First-principles data

Q: What does HSE06@PBE give for rhombohedral ordered CdSe0.5Te0.5 (R3m, rhombohedral) ((0001) in-plane biaxial strain of +2%)?
A: The calculated E_g^dir is 0.785 eV.

Task: estimate the DFT-HSE06 result for monoclinic ordered Ga0.125Al0.875P (Pm, monoclinic) (-1% [010] uniaxial strain).
Answer: calculated E_g^dir 2.673 eV

Q: What does GW (G₀W₀@PBE) give for orthorhombic ordered Sn0.5Si0.5O2 (Cmmm, orthorhombic) (+0.5% [001] uniaxial strain)?
A: The calculated E_g^dir is 3.653 eV.

Task: estimate the GLLB-SC result for Pb2GaTaN4 (P4mm).
Answer: calculated E_g^dir 1.480 eV

Q: What does GW (G₀W₀@PBE) give for wurtzite ZnO (+1.6% [1-100] uniaxial strain)?
A: The calculated E_g^dir is 1.854 eV.
In experiments on unstrained ZnO (wurtzite, P63mc), the band gap is 3.2 eV.

Q: What does HSE06@PBE give for MgCdSe2 (R3m) (on the lattice of MgZnSe2)?
A: The calculated E_g^dir is 2.530 eV.

Q: What does PBE0@PBE give for monoclinic ordered ZrSe0.75S1.25 (Cm, monoclinic)?
A: The calculated E_g^dir is 2.137 eV.

Q: What does DFT-HSE06 give for cubic K2PtH6 (Fm-3m, cubic)?
A: The calculated E_g^dir is 5.184 eV.